Simulation summary

| Formula | Symmetry | Theory | Result |
|---|---|---|---|
| RaSrMgP2 | Cmc21, no. 36 | r2SCAN+rVV10 | electron mass (along a) 0.21 m_e; electron mass (along c) 0.67 m_e; electron mass (along b) 0.86 m_e |
| Pd2SBr2 | I41/amd, no. 141 | r2SCAN+rVV10 | electron mass (in the ab plane) 1.4 m_e; electron mass (along c) 0.71 m_e |
| K3USb3Se8 | R-3m, no. 166 | r2SCAN+rVV10 | electron mass (in the ab plane) 1.1 m_e; electron mass (along c) 7.2 m_e |
| C16H28Cu4I4N4O2S2 | P-1, no. 2 | r2SCAN+rVV10 | electron mass (at 16° from c) 1.3 m_e; electron mass (at 13° from the normal to the bc plane) 2.6 m_e; electron mass (at 29° from [1−1−1]) 4.5 m_e |
| Aurivillius-phase CaBi4Ti4O15 | Cmc21, no. 36 | r²SCAN | electron mass (along c) 0.90 m_e; electron mass (along b) 1.0 m_e |
| Ni5(Se2O5)2(HSeO3)2Cl4 | C2/c, no. 15 | r2SCAN+U | electron mass (at 19° from the normal to the ab plane) 3.9 m_e; electron mass (along b) 5.7 m_e; electron mass (at 19° from a) 18 m_e |
| ordered Rb0.5Li0.5PmSe2 | Cmcm, no. 63 | r2SCAN+rVV10 | electron mass (along a) 0.27 m_e; electron mass (along b) 0.73 m_e; electron mass (along c) 1.8 m_e |
| NaMoP2O7 | P21/c, no. 14 | r2SCAN+U | electron mass (at 9° from a) 1.9 m_e; electron mass (at 9° from the normal to the ab plane) 3.0 m_e; electron mass (along b) 3.3 m_e |
| C16H32N4O8S2 | P-1, no. 2 | r2SCAN+rVV10 | electron mass (at 10° from a) 22 m_e |
| AmB4O7 | Pmn21, no. 31 | r²SCAN | electron mass (along a) 0.83 m_e; electron mass (along c) 0.92 m_e; electron mass (along b) 1.5 m_e |
| Na2Tl2MnO6 | C2/m, no. 12 | r²SCAN | electron mass (at 2° from a) 0.33 m_e; electron mass (along b) 0.40 m_e; electron mass (at 2° from the normal to the ab plane) 1.0 m_e |
| KLiTlBi | R3m, no. 160 | r2SCAN+rVV10 | electron mass (in the ab plane) 0.25 m_e; electron mass (along c) 0.32 m_e |